{"compound": "hafnium(IV) telluride (HfTe2)", "space_group": "No. 227", "system": "(001) face, film 11.3 angstroms in thickness", "method": "PBEsol", "surface energy per unit area [J/m²]": 0.47}
{"compound": "PbZrS2F2", "system": "neutral point defect Pb_Zr in a sheet, 24 atoms per supercell, pure elements as reference", "method": "PBE", "remark": "doubtful: it includes the strain energy of another functional's geometry", "formation enthalpy [eV]": 5.82}
{"compound": "MgBC", "space_group": "P-6m2", "system": "Cl substituting for B, 12.5% Cl", "method": "PBEsol", "mean density of states in a window of roughly ±0.4 eV centred on E_F [states/eV per atom]": 0.271}
{"compound": "Ge6Se7S5", "space_group": "No. 1", "method": "LDA", "remark": "doubtful: it includes the strain energy of another functional's geometry", "mixing energy relative to GeSe2 and GeS2 in the Fdd2 structure [meV per atom]": -0.700}
{"compound": "IrPtSi2", "space_group": "Pmc21", "system": "(010) surface, 18.1 Å film", "method": "LDA", "mean density of states in a window of roughly ±0.2 eV centred on E_F [states/eV per atom]": 0.175}
{"compound": "Cs7K5In2As6", "space_group": "Pm", "method": "PET-OMat-S (machine-learned potential)", "Debye characteristic temperature from elastic data [K]": 108.0}
{"compound": "PtSSe", "system": "free-standing 2D crystal", "method": "PBE", "remark": "doubtful", "electron affinity χ [eV]": 4.12}
{"compound": "MoSTe", "system": "free-standing 2D crystal", "method": "r²SCAN", "remark": "doubtful", "ionization potential [eV]": 6.01}